When CoNi2Cu [P2/m] (-3.6% biaxial strain in the (010) plane, other dimensions held) is calculated with DFT-PBEsol (remark: doubtful), the mean biaxial stress (tension positive) is -22.80 GPa.
When CdSb [Pbca] (-3% biaxial strain in (010), no Poisson relaxation) is calculated with DFT-PBE, the mean biaxial stress (tension positive) is -2.986 GPa.
When KNO3 phase IV [Pnma] (+3% biaxial strain in (001), no Poisson relaxation) is calculated with DFT (LDA), the mean biaxial stress (tension positive) is 1.518 GPa.
When CaCu5-type Cu5Gd ((0001)-plane biaxial strain: +1%) is calculated with MACE-MPA-0 (machine-learned potential), the mean biaxial stress (tension positive) is 1.651 GPa.
When Cu6SeS5 [Cm] ((010)-plane biaxial strain: -0.8%) is calculated with DFT-PBEsol (remark: doubtful), the mean biaxial stress (tension positive) is -1.091 GPa.
When AlRbO2 [Fd-3m] (+3% biaxial strain in (110), no Poisson relaxation) is calculated with DFT-PBE, the mean biaxial stress (tension positive) is 5.815 GPa.
We ran DFT-r2SCAN on PbAu2 [Fd-3m] ((001)-plane biaxial strain: -2%) and found that its mean biaxial stress (tension positive) is -1.863 GPa.
We ran DFT-PBEsol on In2Ca3As4 [Pnnm] ((010)-plane biaxial strain: -1.5%) and found that its mean biaxial stress (tension positive) is -1.686 GPa.
When WMoSe2Te2 [P-6m2] (+2.4% biaxial strain in the (0001) plane, other dimensions held) is calculated with rev-vdW-DF2, the mean biaxial stress (tension positive) is 4.099 GPa.
We ran DFT-r2SCAN on FeHfSr2O6 [Fm-3m] ((001)-plane biaxial strain: +0.8%) and found that its mean biaxial stress (tension positive) is 0.563 GPa.
We ran DFT-PBE on ordered Ge1.5Si1.5N4 [R3] (+1% biaxial strain in (0001), no Poisson relaxation) and found that its mean biaxial stress (tension positive) is 5.244 GPa.
We ran DFT-PBE on calcite-type GaBO3 ((0001)-plane biaxial strain: -1.5%) and found that its mean biaxial stress (tension positive) is -7.347 GPa.